## oxygen vacancy (V_O) in the vicinity of the SiO2/GaN(1-100) interface, within a-SiO2, 1.5 Å beyond interface 1, first shell of 2 Si
TASK results
remark: one site in one model; shallow levels aren't counted; the defect moves or rebonds away from this site
stable defect charge at EF − EV = 0, with EV that of GaN: 2 e
stable charge state for the Fermi level at the GaN conduction band minimum: 0.00 e

## initially bare Si(100), with buckled dimers (p(2×2)), after adding 13.5 F per nm², one impact of a neutral 35 eV Ar atom, incident along the normal, on a line that passes 0.72 Å from F 1.0 Å above the top and 1.81 Å from Si 0.2 Å below the top, slab at 0 K, depths below the host's highest atom, negative above it
r²SCAN molecular dynamics results
remark: one trajectory, not a mean
depth coordinate of the projectile at time 1 fs: -4.15 Å
depth coordinate of the projectile at time 6 fs: -3.50 Å
depth coordinate of the projectile at time 11 fs: -2.85 Å
depth coordinate of the projectile at time 16.4 fs: -2.21 Å
depth coordinate of the projectile at time 18.8 fs: -1.96 Å
depth coordinate of the projectile at time 23.3 fs: -1.61 Å

## unterminated amorphous Al2O3, recoil ejection of Al from the surface, PKA: Al with 4 Al–O bonds to the surface, depth from topmost atom: 1.23 Å, E_PKA = 19.55 eV, direction: outward normal, cell: 1.11 nm², temperature: 0 K, one trajectory
r²SCAN molecular dynamics results
remark: a learned potential made the glass
height gained by the aluminum atom after 4.62 fs: 0.54 Å
height gained by the aluminum atom after 9.54 fs: 1.07 Å
height gained by the aluminum atom after 14.04 fs: 1.52 Å
height gained by the aluminum atom after 20.08 fs: 2.05 Å
height gained by the aluminum atom after 27.04 fs: 2.58 Å
height gained by the aluminum atom after 33.41 fs: 3.03 Å

## regular O atom near the interface of SiO2 on 4H-SiC(1-100), 1.3 Å into the amorphous SiO2 from interface 2, total charge +1, reaction: H in a bond of the channel → H on the interface's O
HSE06 + transition-state theory with a kT/h prefactor results
remark: one path at one site in one model; the bonds that change differ from those named; not checked against measurements
log10(kf/s⁻¹) with zero-point energy correction at 125 °C: 2.6
log10(kf/s⁻¹) with zero-point energy correction at 400 °C: 7.0
log10(k_rev/s⁻¹) with zero-point energy correction at 125 °C: -7.3
log10(k_rev/s⁻¹) with zero-point energy correction at 400 °C: 1.2